Simulation summary

## amorphous InGaZnO4 of low density (5.53 g/cm³), O atom (neighbours Ga at 1.87 Å (which has 3 O), Ga at 1.91 Å (4 O), In at 2.29 Å (6 O), In at 2.46 Å (6 O); 2.96 Å from the defect) at an O vacancy (charge +1; the missing O was bonded to 2 Ga and 2 Zn; nearest metals Zn at 1.8 Å, Ga at 2.1 Å, Ga at 2.4 Å, Zn at 2.6 Å and Ga at 3.1 Å)
r2SCAN meta-GGA results
remark: a learned potential made the glass; this form is never the stable one in HSE06
s-orbital spin population in the atom's PAW sphere: 0.003 electrons
on-site p spin magnetisation within the PAW radius: 0.045 electrons